Calculated properties

## orthorhombic Co1 Ir1 Nb1 Ru1 [Pmmm, orthorhombic], +1.6% biaxial strain in the (001) plane, other dimensions held
HSE03+SOC results
density of states within about 0.2 eV of the Fermi level: 0.539 states/eV per atom
mean Fermi velocity: 5.166 10⁵ m/s
energy relative to the unstrained cell: 14.42 meV/atom
mean in-plane stress, positive in tension: 10.14 GPa

## trigonal Hf1 Se2 Ta1 Te2 [P-3m1, trigonal]
r2SCAN+rVV10 results
density of states within about 0.2 eV of the Fermi level: 0.439 states/eV per atom

## TiWAl [P63/mmc]
HISS results
density of states within about 0.2 eV of the Fermi level: 0.350 states/eV per atom

## CaScSe2 [R-3m], on the lattice of CaYSe2
GGA-PBEsol results
density of states within about 0.2 eV of the Fermi level: 0.532 states/eV per atom
mean Fermi velocity: 4.276 10⁵ m/s
Drude plasma energy (mean over directions): 3.781 eV
Drude plasma energy (in the basal plane): 4.093 eV
Drude plasma energy (along c): 3.062 eV
resistivity times mean free path, ρλ (mean over directions): 17.77 10⁻¹⁶ Ω m²

## Ga5PN3Sb [Imm2]
r²SCAN results
density of states within about 0.2 eV of the Fermi level: 0.157 states/eV per atom

## In4Sb3Se [Pmm2]
GGA-PBEsol results
density of states within about 0.2 eV of the Fermi level: 0.455 states/eV per atom
shear modulus (Hill average): 11.87 GPa
Young's modulus (Hill average): 33.22 GPa
Poisson's ratio (Hill average): 0.400
longitudinal speed of sound in a polycrystal: 3.194 km/s
transverse speed of sound in a polycrystal: 1.307 km/s

## trigonal Pt2 S2 Se4 Ti1 [P3m1, trigonal], -1.5% biaxial strain in the (0001) plane, other dimensions held
LDA results
density of states within about 0.2 eV of the Fermi level: 0.280 states/eV per atom
energy relative to the unstrained cell: 6.018 meV/atom
mean in-plane stress, positive in tension: -3.499 GPa

## tetragonal Ga1 Mo1 Ni1 [I4mm, tetragonal]
optPBE-vdW results
density of states within about 0.2 eV of the Fermi level: 0.690 states/eV per atom
mean Fermi velocity: 3.652 10⁵ m/s
Drude plasma energy (mean over directions): 4.854 eV
Drude plasma energy (in the basal plane): 5.213 eV
Drude plasma energy (along c): 4.041 eV
resistivity times mean free path, ρλ (mean over directions): 9.705 10⁻¹⁶ Ω m²

## PdNiGe [P4/nmm]
HSE12s results
density of states within about 0.2 eV of the Fermi level: 0.130 states/eV per atom

## trigonal Al1 In2 P3 [P-3m1, trigonal]
r2SCAN+rVV10 results
density of states within about 0.2 eV of the Fermi level: 0.437 states/eV per atom

## ZrAgZn2 [P4/mmm]
HSE results
density of states within about 0.2 eV of the Fermi level: 0.504 states/eV per atom

## tetragonal Cu1 Hf2 Pd1 [P4/mmm, tetragonal]
LDA+SOC results
density of states within about 0.2 eV of the Fermi level: 0.913 states/eV per atom
mean Fermi velocity: 3.238 10⁵ m/s

## L12 PtAu3
r²SCAN results
density of states within about 0.2 eV of the Fermi level: 0.450 states/eV per atom
mean Fermi velocity: 7.184 10⁵ m/s
Drude plasma energy (mean over directions): 7.097 eV
resistivity times mean free path, ρλ (mean over directions): 9.700 10⁻¹⁶ Ω m²

## NiAg3In2 [P2/m]
r2SCAN+rVV10 results
density of states within about 0.2 eV of the Fermi level: 0.328 states/eV per atom

## rhombohedral Pb1 Pd5 [R32, rhombohedral]
r²SCAN results
density of states within about 0.2 eV of the Fermi level: 0.647 states/eV per atom

## tetragonal Si4 W3 [I4/mmm, tetragonal]
optB88-vdW results
density of states within about 0.2 eV of the Fermi level: 0.180 states/eV per atom